Computed values

[PBEsol] FeCuO3 in R-3, No. 148: volume = 9.2 Å³/atom
[rev-vdW-DF2] V3Te2Se4 in Cm, No. 8, uniaxial [010] strain of -2%: density of states within about 0.2 eV of the Fermi level = 0.549 states/eV per atom, energy relative to the unstrained cell = 2.338 meV/atom, uniaxial stress, positive in tension = -1.863 GPa
[rev-vdW-DF2] Zn2In2S2Se3 in P-3m1, No. 164: formation energy = -0.53 eV/atom
[SevenNet-0 (machine-learned potential)] Mg3P2 in C2/m, No. 12, biaxially strained by -2.4% in the (001) plane, cell otherwise fixed: energy relative to the unstrained cell = 11.47 meV/atom, mean in-plane stress, positive in tension = -3.970 GPa
[HISS] tetragonal tungsten bronze K3Li2Nb5O15 in P4/mbm, No. 127, under biaxial strain of +1.5% in the (110) plane: theoretical band gap = 3.69 eV [measured: unstrained K3Li2Nb5O15 (P4bm): band gap 3.2 eV (298 K)]
[r2SCAN] WNi2 in Cmcm, +2% biaxial strain in the (001) plane: density of states within about 0.2 eV of the Fermi level = 0.714 states/eV per atom, energy relative to the unstrained cell = 15.01 meV/atom, mean in-plane stress, positive in tension = 9.828 GPa
[PBEsol] Cs2NaGaBr6 in Fm-3m, No. 225: bulk modulus = 19 GPa
[r2SCAN] Mg3HgN2O in P4/mmm, No. 123 (remark: doubtful): mean distance from the Hg site to its 2 nearest neighbours = 2.089 Å
[r2SCAN] Mg3WPt12 in P4/mmm: lattice constant a = 3.932 Å, lattice constant c = 15.74 Å, density = 17.73 g/cm³, mean distance to the nearest neighbour = 2.752 Å
[MACE-MPA-0 (machine-learned potential)] TiMo3 in Fm-3m, +1% biaxial strain in the (111) plane: energy relative to the unstrained cell = 2.580 meV/atom, mean in-plane stress, positive in tension = 2.624 GPa
[MACE-MPA-0+D3(BJ) (machine-learned potential)] C3H5AuClN in P21/m, at 2 GPa: volume = 11.5 Å³/atom
[PBEsol] Zr4InGa in C2/m (remark: doubtful: the average over energy may be far from the value at the Fermi level itself, and can even change the other way): density of states within about 0.2 eV of the Fermi level = 0.763 states/eV per atom